Calculated properties

(110)-oriented copper with 16.7 × 10¹⁴ sulfur atoms/cm² added to its bare surface, recoil ejection of S from the surface, kick along the outward normal to the S atom, which has 4 S-Cu bonds to the surface and is outermost, 0.72 nm² cell at 0 K / r2SCAN molecular dynamics (remark: not checked against measurements) / residual outward Ek of escaped S (est., E_recoil = 5.734 eV) 0.03 eV / residual outward Ek of escaped S (est., E_recoil = 7.446 eV) 2.05 eV
HfO₂(1̄11) (monoclinic phase), bare surface modified by O → S exchange at 0.8 nm⁻², recoil ejection of S from the surface, kick along the outward normal to the S atom, which has 3 S-Hf bonds to the surface and is outermost, 1.31 nm² cell at 0 K / r2SCAN molecular dynamics (remark: not checked against measurements) / residual outward Ek of escaped S (est., E_recoil = 8.819 eV) 0.41 eV / residual outward Ek of escaped S (est., E_recoil = 11.33 eV) 3.00 eV